Relaxed structures from a DFT study of interstitial H near the interface of GeO2 on Ge(110)

They can include metastable forms and reference structures, such as a clean host or a free molecule. Learned potentials proposed many of the starting structures, and made any amorphous part.

A periodic cell (Ge127H5O71, charge -1), relaxed in r2SCAN:
203
Lattice="11.3532 0 0 0 12.0419 0 -0.2367 0.3268 27.2834" pbc="T T T"
Ge 8.314 10.147 0.647
Ge 2.774 2.101 0.696
Ge 8.473 6.138 0.75
Ge 2.623 6.164 0.761
Ge 2.636 10.123 0.785
Ge 1.302 0.165 0.93
Ge 7.064 0.159 0.886
Ge 7.263 3.992 0.881
Ge 1.329 4.068 0.903
Ge 8.667 1.961 0.96
Ge 1.217 8.15 1.02
Ge 7.038 8.123 1.016
Ge 4.253 2.123 2.71
Ge 4.236 6.109 2.716
Ge 5.581 0.067 2.819
Ge 5.718 4.102 2.814
Ge 9.909 6.057 2.811
H 8.526 8.287 2.76
Ge 9.471 9.658 2.761
Ge 4.139 10.106 2.804
Ge 10.055 1.981 2.944
Ge -0.026 4.06 2.938
Ge 11.221 11.857 2.92
Ge 5.608 8.133 2.971
Ge 11.293 8.065 3.037
Ge 1.39 0.09 4.818
Ge 7.014 0.107 4.832
Ge 2.826 2.095 4.763
Ge 8.479 2.092 4.827
Ge 2.841 6.095 4.794
Ge 8.464 6.118 4.829
Ge 1.421 4.101 4.889
Ge 7.06 4.105 4.866
Ge 1.428 8.111 4.943
Ge 2.806 10.14 4.868
Ge 8.398 10.138 4.893
Ge 7.016 8.111 4.974
Ge -0.014 0.097 6.841
Ge 5.624 0.103 6.847
Ge 4.208 2.104 6.811
Ge 9.896 2.088 6.839
Ge 4.22 6.092 6.848
Ge 9.905 10.134 6.834
Ge -0.037 4.102 6.869
Ge 5.649 4.096 6.867
Ge 9.887 6.102 6.853
Ge -0.045 8.107 6.894
Ge 4.232 10.114 6.862
Ge 5.622 8.092 6.971
Ge 2.775 2.101 8.818
Ge 8.498 2.102 8.85
Ge 2.79 6.106 8.85
Ge 2.784 10.119 8.845
Ge 8.486 10.115 8.849
Ge 7.08 12.135 8.817
Ge 1.361 4.114 8.887
Ge 7.078 4.104 8.864
Ge 8.499 6.111 8.9
Ge 1.367 8.105 8.891
Ge 1.363 12.129 8.867
Ge 7.067 8.102 8.959
Ge 4.215 2.094 10.8
Ge 5.629 4.101 10.837
Ge 4.243 10.105 10.813
Ge 5.634 12.126 10.785
Ge 9.915 2.126 10.854
Ge -0.038 4.133 10.908
Ge 4.212 6.099 10.865
Ge -0.019 8.115 10.917
Ge 9.898 10.1 10.855
Ge -0.054 12.125 10.879
Ge 9.864 6.125 10.964
Ge 5.644 8.103 10.983
Ge 7.154 12.132 12.691
Ge 2.791 2.072 12.797
Ge 8.462 2.133 12.814
Ge 2.918 10.147 12.846
Ge 1.419 12.084 12.841
Ge 1.37 4.081 12.92
Ge 6.945 4.101 12.895
Ge 2.811 6.1 12.89
Ge 1.465 8.143 12.887
Ge 8.49 10.079 12.854
Ge 8.377 6.113 12.982
Ge 6.982 8.148 13.091
Ge 5.868 0.259 14.702
Ge 9.865 1.947 14.807
Ge 4.194 2.031 14.793
Ge -0.027 8.072 14.823
Ge 9.895 10.038 14.84
Ge -0.051 12.009 14.794
Ge 11.198 4.011 14.877
Ge 5.453 4.136 14.894
Ge 9.905 6.086 14.917
Ge 4.366 10.372 14.851
Ge 4.15 6.236 14.965
Ge 5.521 8.255 15.204
O 7.033 0.354 16.094
O 3.079 1.631 16.134
O 6.767 3.964 16.095
H 9.008 10.025 16.086
O 3.132 10.688 16.083
O 3.001 6.205 16.332
O 0.847 4.073 16.356
O 0.806 8.137 16.403
O 0.768 11.943 16.377
O 9.093 6.373 16.495
Ge 8.472 1.232 16.677
Ge 2.462 12.152 16.749
O 6.139 8.159 16.889
H 6.34 11.435 17.222
Ge 2.035 7.297 17.288
O 5.628 10.901 17.637
O 11.144 1.924 17.767
Ge 6.923 3.705 17.814
O 9.228 12.065 17.754
O 8.019 2.37 17.942
Ge 0.253 3.583 17.923
O 2.953 8.549 18.073
Ge 9.153 5.829 18.152
Ge 6.108 9.34 18.213
O 2.738 0.224 18.46
O 10.262 4.536 18.468
O 7.571 5.155 18.53
O 1.302 6.333 18.547
O 5.433 3.207 18.58
Ge 10.422 0.724 18.828
O 7.732 9.294 18.87
O 1.554 3.603 19.071
O 9.496 7.13 19.277
O 0.146 11.521 19.407
O 3.837 5.297 19.456
Ge 2.095 5.171 19.599
O 5.094 9.074 19.613
Ge 3.379 8.877 19.738
Ge 1.832 11.711 19.842
Ge 4.802 3.953 20.027
Ge 8.271 8.124 20.044
O 9.888 1.665 20.185
O 6.93 7.087 20.446
O 2.455 10.191 20.409
O 3.136 7.605 20.895
O 3.67 3.061 20.988
O 6.171 4.357 21.021
O 1.952 0.827 21.136
O 1.5 5.412 21.215
O 7.535 0.696 21.33
O 8.784 8.954 21.501
O 4.688 0.49 21.64
Ge 9.008 1.569 21.668
Ge 6.684 5.888 21.664
Ge 3.348 1.585 21.852
Ge 1.966 6.909 21.975
O 8.669 3.2 22.11
O 0.542 7.894 22.177
O 6.29 10.377 22.215
Ge 6.239 12.128 22.33
O 5.335 6.503 22.598
O 8.087 5.72 22.702
Ge 7.721 9.531 22.79
O 10.046 0.962 22.926
O 0.012 10.516 23.01
O 2.875 1.897 23.5
Ge 8.621 4.243 23.493
O 2.676 6.465 23.505
Ge 0.237 8.895 23.572
O 8.55 10.758 23.688
Ge 10.122 11.495 23.766
O 6.383 0.758 23.938
O 7.218 8.261 23.852
Ge 5.732 7.363 24.056
O 10.198 4.508 24.189
O 4.564 3.902 24.353
O 10.132 8.373 24.423
O 4.429 8.427 24.559
O 7.434 3.738 24.676
O 1.571 8.721 24.719
Ge 3.062 3.092 24.769
O 1.754 4.266 24.814
Ge 2.032 7.026 25.02
H 3.967 12.27 24.954
O 0.202 2.143 25.176
Ge 0.074 3.897 25.276
Ge 5.94 4.456 25.269
O 6.112 6.191 25.28
Ge 5.428 12.195 25.303
O 10.523 11.641 25.443
O 0.426 6.367 25.462
O 5.97 10.53 25.592
Ge 10.432 7.446 25.889
Ge 4.738 9.358 26.028
O 3.238 2.296 26.317
Ge 10.874 1.053 26.39
O 9.059 6.533 26.417
O 3.085 6.701 26.365
O 3.368 10.3 26.558
O 5.88 1.024 26.74
H 8.961 10.446 26.695
O 9.328 1.84 26.754
O 5.731 4.059 26.943
O 11.112 4.24 26.974
O 5.354 8.262 27.208
O 10.931 8.53 27.164

A periodic cell (Ge127H5O71, charge -1), relaxed in r2SCAN:
203
Lattice="11.3532 0 0 0 12.0419 0 -0.2367 0.3268 27.2834" pbc="T T T"
Ge 2.748 2.126 0.705
Ge 8.465 6.068 0.711
Ge 8.441 10.124 0.731
Ge 2.662 6.146 0.799
Ge 2.591 10.062 0.781
Ge 1.317 0.144 0.853
Ge 7.065 0.092 0.92
Ge 7.214 3.956 0.905
Ge 1.301 4.096 0.877
Ge 7.127 8.092 0.935
Ge 8.624 1.935 0.956
Ge 1.171 8.083 1.015
Ge 4.251 2.176 2.696
Ge 4.363 6.354 2.683
Ge 5.54 0.107 2.821
Ge 5.646 4.194 2.807
Ge 9.865 6.106 2.809
Ge 9.804 10.136 2.821
Ge 4.074 10.169 2.784
Ge -0.023 0.043 2.916
Ge 9.986 2.09 2.947
Ge -0.019 4.129 2.936
Ge 11.224 8.144 3.031
Ge 5.966 8.621 2.975
H 6.849 10.001 3.021
Ge 2.81 2.122 4.742
Ge 2.879 6.114 4.713
Ge 7.006 0.085 4.818
Ge 7.022 4.095 4.84
Ge 1.413 0.086 4.886
Ge 8.447 2.089 4.857
Ge 1.425 4.142 4.893
Ge 8.47 6.069 4.86
Ge 1.391 8.077 4.932
Ge 2.777 10.101 4.859
Ge 8.457 10.142 4.875
Ge 7.11 8.09 5.038
Ge 5.625 0.105 6.836
Ge 4.202 2.107 6.794
Ge 9.892 2.107 6.848
Ge 4.206 6.112 6.813
Ge 4.231 10.115 6.846
Ge 9.921 10.144 6.849
Ge -0.026 0.112 6.877
Ge -0.021 4.106 6.883
Ge 5.631 4.111 6.855
Ge 9.904 6.095 6.875
Ge -0.044 8.111 6.906
Ge 5.636 8.099 6.975
Ge 2.788 2.107 8.818
Ge 2.805 6.115 8.842
Ge 2.79 10.117 8.838
Ge 7.073 12.132 8.816
Ge 8.486 2.102 8.852
Ge 1.378 4.12 8.895
Ge 7.062 4.103 8.856
Ge 8.492 6.105 8.902
Ge 1.373 8.102 8.896
Ge 8.491 10.118 8.854
Ge 1.38 12.137 8.877
Ge 7.072 8.105 8.969
Ge 4.222 2.096 10.803
Ge 5.63 4.104 10.84
Ge 4.243 10.106 10.813
Ge 5.636 12.126 10.789
Ge 9.915 2.131 10.85
Ge -0.033 4.136 10.909
Ge 4.216 6.103 10.865
Ge -0.021 8.117 10.916
Ge 9.898 10.103 10.86
Ge -0.052 12.128 10.88
Ge 9.863 6.123 10.963
Ge 5.647 8.106 10.991
Ge 7.159 12.132 12.692
Ge 2.79 2.072 12.796
Ge 8.465 2.135 12.813
Ge 2.913 10.146 12.843
Ge 1.418 12.086 12.843
Ge 1.37 4.082 12.923
Ge 6.948 4.102 12.895
Ge 2.811 6.102 12.889
Ge 1.46 8.141 12.889
Ge 8.494 10.08 12.861
Ge 8.378 6.114 12.983
Ge 6.985 8.15 13.097
Ge 5.866 0.258 14.698
Ge 9.865 1.949 14.807
Ge 4.194 2.03 14.792
Ge -0.028 8.071 14.828
Ge 9.896 10.039 14.847
Ge 4.363 10.371 14.848
Ge -0.051 12.011 14.796
Ge 11.198 4.012 14.88
Ge 5.452 4.137 14.891
Ge 9.903 6.086 14.92
Ge 4.149 6.237 14.965
Ge 5.52 8.256 15.207
O 7.029 0.353 16.091
O 3.083 1.63 16.137
O 6.761 3.962 16.096
H 9.01 10.027 16.093
O 3.131 10.687 16.083
O 3 6.199 16.332
O 0.843 4.077 16.362
O 0.806 8.133 16.407
O 0.77 11.946 16.378
O 9.086 6.368 16.496
Ge 8.468 1.231 16.67
Ge 2.464 12.152 16.75
O 6.132 8.166 16.895
H 6.336 11.44 17.224
Ge 2.034 7.29 17.29
O 5.624 10.91 17.645
O 9.224 12.062 17.745
O 11.136 1.924 17.763
Ge 6.916 3.699 17.814
O 8.017 2.368 17.938
Ge 0.246 3.583 17.927
O 2.956 8.54 18.074
Ge 9.144 5.825 18.154
Ge 6.101 9.348 18.219
O 10.257 4.537 18.475
O 7.563 5.149 18.532
O 2.734 12.261 18.462
O 5.429 3.192 18.581
O 1.302 6.328 18.552
Ge 10.415 0.722 18.822
O 7.724 9.298 18.878
O 1.545 3.597 19.076
O 9.483 7.127 19.279
O 0.137 11.519 19.403
O 3.834 5.283 19.454
Ge 2.093 5.164 19.603
O 5.087 9.085 19.619
Ge 3.374 8.873 19.74
Ge 1.822 11.705 19.841
Ge 4.795 3.938 20.027
Ge 8.258 8.12 20.046
O 9.873 1.663 20.175
O 6.913 7.084 20.441
O 2.437 10.181 20.406
O 3.138 7.599 20.896
O 3.665 3.047 20.992
O 6.163 4.348 21.019
O 1.941 0.817 21.138
O 1.509 5.4 21.223
O 7.522 0.676 21.318
O 8.77 8.941 21.509
O 4.674 0.472 21.64
Ge 8.99 1.559 21.655
Ge 6.671 5.881 21.657
Ge 3.338 1.571 21.856
Ge 1.971 6.9 21.979
O 8.642 3.186 22.104
O 0.541 7.879 22.171
O 6.277 10.363 22.222
Ge 6.228 12.115 22.324
O 5.323 6.494 22.594
O 8.074 5.714 22.693
Ge 7.708 9.517 22.799
O 10.03 0.948 22.908
O -0.009 10.496 22.994
O 2.865 1.876 23.506
Ge 8.611 4.237 23.481
O 2.681 6.469 23.513
Ge 0.22 8.877 23.564
O 8.538 10.744 23.698
Ge 10.109 11.483 23.749
O 6.38 0.758 23.926
O 7.204 8.246 23.86
Ge 5.718 7.346 24.056
O 10.197 4.506 24.152
O 4.562 3.871 24.35
O 10.113 8.343 24.406
O 4.42 8.413 24.567
O 7.435 3.731 24.676
O 1.547 8.719 24.72
Ge 3.054 3.074 24.773
O 1.755 4.255 24.811
Ge 2.03 7.031 25.026
H 3.98 12.287 24.991
O 0.176 2.154 25.158
Ge 0.066 3.912 25.258
Ge 5.935 4.436 25.266
O 6.094 6.172 25.278
Ge 5.449 12.194 25.306
O 0.424 6.344 25.431
O 10.529 11.646 25.42
O 5.971 10.522 25.569
Ge 10.417 7.403 25.863
Ge 4.747 9.354 26.024
O 3.218 2.287 26.33
Ge 10.846 1.064 26.365
O 9.06 6.46 26.384
O 3.074 6.73 26.38
O 3.373 10.269 26.583
O 5.947 0.996 26.741
O 9.302 1.83 26.756
H 9.133 10.538 26.811
O 5.711 4.037 26.937
O 11.079 4.237 26.955
O 5.431 8.267 27.181
O 10.892 8.481 27.15

A periodic cell (Ge127H5O71, charge -1), relaxed in r2SCAN:
203
Lattice="11.3532 0 0 0 12.0419 0 -0.2367 0.3268 27.2834" pbc="T T T"
O 5.53 8.081 0.053
Ge 8.451 6.147 0.602
Ge 2.752 2.119 0.706
Ge 2.566 6.189 0.75
Ge 2.528 10.144 0.732
Ge 1.253 0.193 0.835
Ge 8.39 10.16 0.807
Ge 7.06 0.15 0.922
Ge 7.208 4.022 0.897
Ge 1.293 4.092 0.88
Ge 8.61 1.997 0.954
Ge 7.068 8.137 0.988
Ge 1.119 8.153 0.98
Ge 4.231 2.078 2.713
Ge 4.182 6.057 2.684
H 4.847 8.928 2.67
Ge 3.989 10.205 2.737
Ge 5.538 0.042 2.812
Ge 5.662 4.063 2.824
Ge 9.799 6.106 2.778
Ge 9.803 10.148 2.843
Ge 11.316 0.06 2.922
Ge 11.306 4.15 2.933
Ge 9.972 2.099 2.95
Ge 6.36 7.071 2.998
Ge 11.189 8.126 3.014
Ge 6.995 0.086 4.814
Ge 2.8 2.09 4.751
Ge 2.826 6.106 4.783
Ge 1.392 0.073 4.899
Ge 8.438 2.091 4.866
Ge 1.403 4.112 4.894
Ge 7.044 4.115 4.855
Ge 8.505 6.093 4.9
Ge 1.369 8.094 4.913
Ge 2.77 10.106 4.852
Ge 8.448 10.159 4.878
Ge 7.113 8.12 5.014
Ge 5.617 0.094 6.833
Ge 4.198 2.098 6.801
Ge 4.23 6.107 6.826
Ge 4.224 10.106 6.842
Ge -0.033 0.083 6.889
Ge 9.898 2.083 6.857
Ge -0.002 4.071 6.91
Ge 5.64 4.095 6.859
Ge 9.947 6.063 6.907
Ge -0.038 8.096 6.913
Ge 9.902 10.12 6.854
Ge 5.647 8.107 6.957
Ge 2.803 2.087 8.837
Ge 2.81 6.11 8.842
Ge 2.801 10.111 8.848
Ge 7.073 12.126 8.812
Ge 8.491 2.094 8.856
Ge 1.402 4.098 8.908
Ge 7.072 4.099 8.862
Ge 8.513 6.095 8.913
Ge 1.382 8.104 8.896
Ge 8.48 10.105 8.859
Ge 1.383 12.125 8.887
Ge 7.072 8.088 8.964
Ge 4.237 2.086 10.817
Ge 5.639 4.1 10.845
Ge 4.259 10.096 10.818
Ge 5.647 12.117 10.794
Ge 9.921 2.125 10.854
Ge -0.028 4.132 10.912
Ge 4.221 6.096 10.867
Ge -0.017 8.11 10.916
Ge 9.901 10.096 10.859
Ge -0.049 12.121 10.888
Ge 9.864 6.119 10.98
Ge 5.658 8.092 10.994
Ge 7.171 12.127 12.694
Ge 2.795 2.068 12.802
Ge 8.472 2.132 12.817
Ge 2.923 10.141 12.846
Ge 1.426 12.079 12.848
Ge 1.375 4.079 12.929
Ge 6.954 4.1 12.902
Ge 2.815 6.098 12.89
Ge 1.465 8.138 12.889
Ge 8.501 10.073 12.864
Ge 8.385 6.111 13.002
Ge 6.989 8.145 13.106
Ge 5.872 0.258 14.695
Ge 9.876 1.948 14.808
Ge 4.2 2.03 14.796
Ge -0.021 8.071 14.832
Ge -0.043 12.008 14.801
Ge 11.203 4.014 14.886
Ge 5.456 4.137 14.895
Ge 9.907 6.087 14.936
Ge 9.903 10.038 14.85
Ge 4.371 10.368 14.852
Ge 4.155 6.237 14.965
Ge 5.53 8.254 15.216
O 7.037 0.365 16.086
O 3.096 1.63 16.148
O 6.76 3.976 16.107
H 9.013 10.025 16.095
O 3.138 10.688 16.085
O 3 6.194 16.329
O 0.844 4.077 16.372
O 0.822 8.145 16.406
O 0.777 11.95 16.384
O 9.099 6.371 16.516
Ge 8.477 1.237 16.671
Ge 2.472 12.152 16.754
O 6.138 8.166 16.907
H 6.352 11.45 17.209
Ge 2.046 7.294 17.287
O 5.641 10.92 17.63
O 11.138 1.925 17.773
Ge 6.922 3.703 17.822
O 9.222 12.067 17.754
O 8.028 2.377 17.937
Ge 0.246 3.583 17.936
O 2.983 8.535 18.067
Ge 9.149 5.826 18.172
Ge 6.114 9.362 18.217
O 10.264 4.54 18.497
O 7.567 5.151 18.548
O 2.738 12.257 18.468
O 5.443 3.19 18.599
O 1.307 6.338 18.551
Ge 10.411 0.727 18.832
O 7.736 9.307 18.881
O 1.545 3.602 19.086
O 9.482 7.126 19.3
O 3.835 5.284 19.447
O 0.133 11.524 19.413
Ge 2.094 5.171 19.6
O 5.096 9.127 19.62
Ge 3.388 8.885 19.732
Ge 1.82 11.705 19.843
Ge 4.796 3.945 20.034
Ge 8.255 8.126 20.052
O 9.876 1.674 20.185
O 6.897 7.105 20.446
O 2.428 10.175 20.401
O 3.173 7.605 20.885
O 3.667 3.051 20.996
O 6.148 4.372 21.04
O 1.944 0.816 21.141
O 1.515 5.423 21.22
O 7.523 0.679 21.313
O 8.77 8.94 21.518
O 4.678 0.473 21.643
Ge 8.981 1.576 21.659
Ge 6.662 5.906 21.668
Ge 3.342 1.573 21.854
Ge 1.991 6.925 21.962
O 8.616 3.2 22.106
O 0.579 7.933 22.138
O 6.278 10.363 22.228
Ge 6.234 12.117 22.323
O 5.328 6.522 22.623
O 8.077 5.74 22.689
Ge 7.712 9.521 22.805
O 10.014 0.974 22.922
O 0.002 10.543 23.004
O 2.877 1.879 23.506
Ge 8.609 4.26 23.478
O 2.696 6.495 23.5
Ge 0.238 8.914 23.536
O 8.536 10.756 23.692
Ge 10.099 11.506 23.757
O 6.398 0.762 23.925
O 7.209 8.268 23.89
O 10.206 4.521 24.127
Ge 5.719 7.377 24.084
O 4.561 3.894 24.353
O 10.127 8.357 24.352
O 4.417 8.434 24.607
O 7.431 3.775 24.68
O 1.552 8.747 24.707
Ge 3.059 3.083 24.768
O 1.755 4.259 24.788
Ge 2.041 7.061 25.005
H 3.989 12.312 24.969
O 0.149 2.161 25.136
Ge 0.068 3.919 25.235
Ge 5.927 4.465 25.276
O 6.069 6.207 25.321
Ge 5.452 12.214 25.302
O 0.443 6.362 25.405
O 10.476 11.666 25.439
O 5.957 10.541 25.595
Ge 10.416 7.406 25.804
Ge 4.704 9.406 26.054
O 3.206 2.292 26.323
O 9.085 6.418 26.288
Ge 10.795 1.102 26.356
O 3.066 6.748 26.374
O 3.312 10.342 26.537
O 5.934 1.019 26.741
O 9.253 1.874 26.736
O 5.701 4.047 26.941
O 11.094 4.231 26.938
H 9.044 10.462 26.856
O 10.846 8.489 27.109

A periodic cell (Ge127H5O71, charge -1), relaxed in r2SCAN:
203
Lattice="11.3532 0 0 0 12.0419 0 -0.2367 0.3268 27.2834" pbc="T T T"
O 5.615 8.073 0.196
Ge 8.515 6.064 0.608
Ge 2.776 2.119 0.692
Ge 8.46 10.178 0.748
Ge 2.598 6.159 0.75
Ge 2.616 10.087 0.802
Ge 7.07 0.126 0.915
Ge 1.328 0.152 0.856
Ge 8.65 1.942 0.931
Ge 7.256 3.954 0.857
Ge 1.308 4.077 0.867
Ge 7.263 8.103 0.921
Ge 1.164 8.13 1.021
H 6.937 7.963 2.415
Ge 4.248 6.078 2.632
Ge 4.244 2.129 2.709
Ge 5.561 0.077 2.815
Ge 5.716 4.088 2.788
Ge 9.859 6.094 2.76
Ge 4.12 10.143 2.782
Ge 9.826 10.162 2.816
Ge -0.015 0.069 2.92
Ge 9.977 2.094 2.94
Ge -0.024 4.124 2.93
Ge 11.203 8.136 3.027
Ge 4.845 8.09 3.87
Ge 2.851 6.127 4.747
Ge 6.998 0.087 4.825
Ge 2.781 2.132 4.754
Ge 8.454 6.11 4.811
Ge 8.438 10.142 4.834
Ge 2.763 10.159 4.841
Ge 1.373 0.115 4.919
Ge 8.432 2.095 4.851
Ge 1.389 4.144 4.908
Ge 7.028 4.114 4.858
Ge 1.389 8.116 4.917
Ge 7.05 8.123 4.934
Ge 5.595 0.091 6.835
Ge 4.189 2.106 6.79
Ge 4.215 6.131 6.822
Ge 9.868 6.107 6.848
Ge 4.209 10.097 6.837
Ge 9.873 10.128 6.835
Ge 11.267 0.114 6.887
Ge 9.847 2.103 6.865
Ge 5.612 4.111 6.861
Ge 11.282 4.098 6.871
Ge 11.288 8.11 6.885
Ge 5.671 8.113 6.976
Ge 2.761 2.107 8.807
Ge 2.789 6.113 8.835
Ge 2.775 10.118 8.834
Ge 7.046 12.131 8.813
Ge 8.45 2.104 8.864
Ge 1.35 4.123 8.877
Ge 7.045 4.112 8.861
Ge 8.476 6.114 8.897
Ge 1.354 8.104 8.882
Ge 8.465 10.118 8.857
Ge 1.354 12.132 8.871
Ge 7.053 8.107 8.999
Ge 4.2 2.099 10.794
Ge 9.9 2.13 10.848
Ge 5.607 4.109 10.839
Ge 4.222 10.102 10.815
Ge 5.61 12.125 10.785
Ge -0.047 4.134 10.902
Ge 4.193 6.107 10.866
Ge -0.033 8.116 10.909
Ge 9.89 10.105 10.851
Ge -0.064 12.13 10.882
Ge 9.853 6.122 10.955
Ge 5.629 8.105 11.009
Ge 7.143 12.134 12.683
Ge 2.778 2.076 12.792
Ge 8.45 2.136 12.808
Ge 2.9 10.147 12.848
Ge 1.409 12.088 12.842
Ge 1.358 4.085 12.918
Ge 6.933 4.105 12.892
Ge 2.795 6.106 12.891
Ge 1.444 8.144 12.888
Ge 8.481 10.082 12.852
Ge 8.366 6.116 12.977
Ge 6.973 8.151 13.106
Ge 5.855 0.261 14.693
Ge 9.859 1.95 14.795
Ge 4.184 2.034 14.787
Ge -0.041 8.073 14.83
Ge 9.885 10.043 14.84
Ge -0.059 12.012 14.792
Ge 11.188 4.015 14.874
Ge 5.441 4.141 14.89
Ge 9.891 6.086 14.916
Ge 4.354 10.372 14.85
Ge 4.14 6.241 14.963
Ge 5.517 8.26 15.214
O 7.021 0.369 16.084
O 3.073 1.635 16.135
O 6.746 3.974 16.102
H 8.994 10.036 16.084
O 3.131 10.691 16.093
O 2.989 6.193 16.329
O 0.831 4.082 16.36
O 0.796 8.131 16.411
O 0.762 11.945 16.375
O 9.075 6.358 16.496
Ge 8.469 1.236 16.66
Ge 2.455 12.157 16.748
O 6.141 8.177 16.899
H 6.342 11.456 17.212
Ge 2.031 7.289 17.287
O 5.636 10.927 17.645
O 9.218 12.065 17.74
O 11.135 1.925 17.763
Ge 6.919 3.701 17.815
O 8.031 2.38 17.926
Ge 0.241 3.584 17.925
O 2.971 8.533 18.06
Ge 9.142 5.824 18.155
Ge 6.113 9.364 18.216
O 2.723 0.227 18.462
O 10.26 4.543 18.486
O 7.562 5.148 18.543
O 5.449 3.179 18.604
O 1.306 6.336 18.561
Ge 10.409 0.722 18.817
O 7.732 9.311 18.887
O 1.541 3.598 19.075
O 9.481 7.129 19.275
O 3.84 5.271 19.445
O 0.13 11.522 19.409
Ge 2.098 5.161 19.598
O 5.094 9.11 19.614
Ge 3.384 8.876 19.724
Ge 1.818 11.701 19.839
Ge 4.802 3.935 20.036
Ge 8.261 8.123 20.046
O 9.867 1.663 20.172
O 6.912 7.094 20.448
O 2.428 10.169 20.391
O 3.175 7.597 20.881
O 3.678 3.029 20.991
O 1.954 0.801 21.147
O 6.148 4.366 21.051
O 1.539 5.4 21.228
O 7.534 0.656 21.335
O 8.79 8.926 21.514
O 4.694 0.446 21.634
Ge 8.994 1.558 21.656
Ge 6.681 5.896 21.67
Ge 3.361 1.549 21.85
Ge 2.009 6.906 21.967
O 8.63 3.185 22.097
O 0.583 7.894 22.147
O 6.297 10.333 22.244
Ge 6.24 12.087 22.335
O 5.364 6.53 22.64
O 8.096 5.722 22.693
Ge 7.746 9.51 22.811
O 10.044 0.969 22.915
O 0.017 10.52 22.961
O 2.923 1.852 23.51
Ge 8.634 4.239 23.472
O 2.733 6.499 23.502
Ge 0.263 8.904 23.53
O 8.567 10.757 23.685
Ge 10.138 11.496 23.738
O 6.38 0.715 23.945
O 7.265 8.26 23.912
O 10.232 4.488 24.124
Ge 5.783 7.359 24.106
O 4.579 3.904 24.338
O 10.161 8.365 24.377
O 7.459 3.74 24.672
O 4.491 8.393 24.686
O 1.596 8.763 24.683
Ge 3.086 3.074 24.757
O 1.776 4.242 24.766
Ge 2.085 7.083 25.005
H 3.985 12.204 24.993
O 0.21 2.128 25.144
Ge 0.097 3.883 25.227
Ge 5.956 4.438 25.263
O 6.142 6.176 25.33
Ge 5.452 12.148 25.325
O 0.49 6.375 25.406
O 10.555 11.633 25.413
O 6.009 10.497 25.664
Ge 10.47 7.413 25.824
Ge 4.78 9.341 26.147
O 3.245 2.292 26.315
O 9.139 6.413 26.305
Ge 10.869 1.051 26.359
O 3.101 6.765 26.381
O 3.36 10.249 26.585
O 5.921 0.992 26.746
O 9.324 1.826 26.733
H 9.127 10.568 26.812
O 5.722 4.014 26.926
O 11.112 4.228 26.92
O 10.902 8.488 27.131
